First-principles data

## Ga2O3 (amorphous), Ga atom (bonded to 4 O; 3.60 Å from the defect) at an O vacancy (charge 0; the missing O was bonded to 3 Ga; nearest metals Ga at 1.4 Å, Ga at 1.6 Å, Ga at 2.3 Å, Ga at 3.1 Å and Ga at 3.6 Å)
LAK on r²SCAN geometries results
remark: such values missed their lab check; a learned potential made the glass; the sign means little, as η is near 1
⁷¹Ga quadrupole coupling C_Q (eQV_zz/h): 17.4 MHz

## amorphous In-Ga-O with In:Ga = 1:5, Ga atom (bonded to 6 O; 2.58 Å from the defect) at interstitial H (charge -1; as a hydroxyl; nearest metals Ga at 2.3 Å, Ga at 2.6 Å, In at 2.7 Å, Ga at 2.8 Å and Ga at 3.1 Å)
HSE06 on r²SCAN geometries results
remark: such values missed their lab check; a learned potential made the glass; metals trap two of the electrons, and in HSE06 such forms are almost never as stable as charge +1
⁷¹Ga quadrupole coupling C_Q (eQV_zz/h): -6.6 MHz

## a-In–Ga–Zn–O with cation ratio In:Ga:Zn = 2:3:1, Ga atom (bonded to 4 O; 3.78 Å from the defect) at interstitial H (charge -1; as H on metal; nearest metals In at 1.9 Å, In at 2.0 Å, Ga at 2.7 Å, In at 3.1 Å and Zn at 3.2 Å)
LAK on r²SCAN geometries results
remark: such values missed their lab check; a learned potential made the glass; usually not the lowest form at this charge; includes a lasting rearrangement of the glass; the sign means little, as η is near 1
⁷¹Ga quadrupole coupling C_Q (eQV_zz/h): -14.2 MHz

## amorphous Ga-Zn-O with Ga:Zn = 2:1, Ga atom (bonded to 4 O; 3.52 Å from the defect) at an O vacancy holding two H (charge 0; as two H on metals; the missing O was bonded to 3 Ga; nearest metals Ga at 1.8 Å, Ga at 2.1 Å, Ga at 2.2 Å, Zn at 3.4 Å and Ga at 3.5 Å)
LAK on r²SCAN geometries results
remark: such values missed their lab check; a learned potential made the glass
⁷¹Ga quadrupole coupling C_Q (eQV_zz/h): 29.6 MHz

## amorphous Ga-Zn oxide (Ga:Zn = 5:1), Ga atom (bonded to 5 O at 1.86 to 2.14 Å), defect-free, quenched sample 7
HSE06 on r²SCAN geometries results
remark: such values missed their lab check; a learned potential made the glass
⁷¹Ga quadrupole coupling C_Q (eQV_zz/h): 23.1 MHz

## amorphous In-Ga-Zn oxide (In:Ga:Zn = 1:4:1), Ga atom (bonded to 4 O; 3.61 Å from the defect) at an O vacancy (charge 0; the missing O was bonded to 1 In and 3 Ga; nearest metals Ga at 1.5 Å, Ga at 2.0 Å, Ga at 2.4 Å, In at 2.5 Å and Ga at 3.2 Å)
DFT (r2SCAN) results
remark: such values missed their lab check; a learned potential made the glass
⁷¹Ga quadrupole coupling C_Q (eQV_zz/h): 27.9 MHz
asymmetry parameter of the nuclear quadrupole interaction: 0.32

## amorphous In-Ga oxide (In:Ga = 1:2), Ga atom (bonded to 4 O; 2.59 Å from the defect) at interstitial H (charge -1; as H on metal; nearest metals Ga at 1.6 Å, Ga at 2.2 Å, Ga at 2.6 Å, In at 2.8 Å and Ga at 3.1 Å)
LAK on r²SCAN geometries results
remark: such values missed their lab check; a learned potential made the glass; usually not the lowest form at this charge
⁷¹Ga quadrupole coupling C_Q (eQV_zz/h): 20.2 MHz

## amorphous In-Ga oxide (In:Ga = 2:1), Ga atom (neighbours O at 1.90, 1.95, 1.97, 2.00, 2.14 and 2.22 Å; nearest metal Ga at 2.89 Å; 2.63 Å from the defect) at interstitial H (charge +1; as a hydroxyl; nearest metals In at 2.6 Å, Ga at 2.6 Å, In at 2.7 Å, In at 2.8 Å and In at 3.5 Å)
DFT (r2SCAN) results
remark: such values missed their lab check; a learned potential made the glass
⁷¹Ga quadrupole coupling C_Q (eQV_zz/h): 27.1 MHz
asymmetry parameter of the nuclear quadrupole interaction: 0.13